Relaxed structures from a DFT study of the recoil ejection of Cl from the surface of GaN(0001), with three Cl for every four top Ga atoms

They can include metastable forms, forms that only their symmetry keeps from distorting, and reference structures, such as a clean host or a free molecule. Many lattices were held, and may come from another functional. Learned potentials proposed many of the starting structures, and made any amorphous part.

A slab (9 Cl, 48 Ga, 9 H and 48 N atoms), relaxed in r2SCAN with the first 57 atoms held:
114
Lattice="11.0056 0 0 -5.5028 9.5311 0 0 0 25.5" pbc="T T F"
H 1.829 0.01 2
H -0.906 1.589 2
H 1.829 3.168 2
H 7.332 3.187 2
H 4.597 4.766 2
H 7.332 6.345 2
H 1.829 6.364 2
H -0.906 7.943 2
H 1.829 9.522 2
N 7.339 0.003 3.02
N 4.586 1.589 2.954
N 10.085 1.589 3.02
N 1.836 3.18 3.02
N 7.339 3.174 3.02
N -0.917 4.766 2.954
N 4.582 4.766 3.02
N -3.667 6.357 3.02
N 1.836 6.351 3.02
N -0.921 7.943 3.02
N 4.586 7.943 2.954
N -3.667 9.528 3.02
Ga 3.708 0.068 3.603
Ga 0.917 1.589 3.639
Ga 6.341 1.589 3.603
Ga 3.708 3.109 3.603
Ga -1.795 3.245 3.603
Ga 0.838 4.766 3.603
Ga 6.42 4.766 3.639
Ga -1.795 6.286 3.603
Ga 3.708 6.422 3.603
Ga 0.917 7.943 3.639
Ga 6.341 7.943 3.603
Ga 3.708 9.463 3.603
N 3.668 0 5.56
N 9.171 0 5.56
N 0.917 1.589 5.56
N 6.42 1.589 5.56
N -1.834 3.177 5.56
N 3.669 3.177 5.56
N 0.917 4.766 5.56
N 6.42 4.766 5.56
N -1.834 6.354 5.56
N 3.669 6.354 5.56
N -4.586 7.943 5.56
N 0.917 7.943 5.56
Ga 1.834 0 6.198
Ga 7.337 0 6.198
Ga -0.917 1.589 6.198
Ga 4.586 1.589 6.198
Ga 1.834 3.177 6.198
Ga 7.337 3.177 6.198
Ga -0.917 4.766 6.198
Ga 4.586 4.766 6.198
Ga -3.668 6.354 6.198
Ga 1.834 6.354 6.198
Ga -0.917 7.943 6.198
Ga 4.586 7.943 6.198
N 7.31 0.018 8.138
N 1.863 6.369 8.138
N -0.919 7.911 8.138
N 1.844 0.002 8.154
N 4.575 1.582 8.156
N 10.085 1.579 8.154
N 1.827 3.185 8.154
N 7.361 3.2 8.159
N 4.592 4.734 8.159
N -0.906 4.761 8.156
N 7.305 6.365 8.159
N 4.584 7.955 8.156
Ga 9.137 0 8.791
Ga 0.917 1.589 8.795
Ga 6.41 1.627 8.787
Ga -1.809 3.175 8.83
Ga 3.654 3.156 8.829
Ga 0.933 4.795 8.791
Ga 6.419 4.766 8.833
Ga -1.862 6.328 8.787
Ga 3.705 6.343 8.786
Ga 0.917 7.943 8.764
Ga -4.597 7.966 8.83
Ga -1.818 9.502 8.791
N 9.06 0.012 10.747
N 0.916 1.589 10.732
N 6.392 1.68 10.726
N 0.98 4.856 10.747
N -1.901 6.287 10.726
N 3.758 6.331 10.725
N 0.916 7.944 10.7
N -1.79 9.431 10.747
N 3.621 3.109 10.817
N -1.753 3.172 10.817
N 6.418 4.766 10.797
N -4.625 8.017 10.818
Ga 1.873 0.048 11.426
Ga 7.218 0.041 11.356
Ga 4.566 1.503 11.449
Ga 10.109 1.531 11.426
Ga 1.772 3.189 11.425
Ga 7.383 3.206 11.438
Ga 4.584 4.711 11.437
Ga -0.836 4.794 11.449
Ga 1.925 6.437 11.355
Ga 7.286 6.381 11.438
Ga -0.894 7.822 11.356
Ga 4.518 8.001 11.449
Cl 5.994 0.341 13.285
Cl 10.448 0.322 13.333
Cl 2.756 0.951 13.331
Cl 0.553 3.503 13.332
Cl -0.54 6.61 13.284
Cl 2.805 7.35 13.283
Cl 7.82 3.236 13.572
Cl 4.392 4.319 13.572
Cl 7.047 6.747 13.572
